DFT results

Formula, System, Functional, Remark, Ω_rel at q = 0 [Å³]
monoclinic gallium oxide, "missing Ga atom neighboring Ti incorporated on the Ga sublattice (V_Ga–Ti_Ga), most favourable atomic arrangement for each defect charge", DD-r²SCAN, not checked against measurements, -3.1